formula & space group & functional & net magnetic moment [μB per atom] \\
\hline
LuCBr & C2/m, No. 12 & r2SCAN+rVV10 & 0.00 \\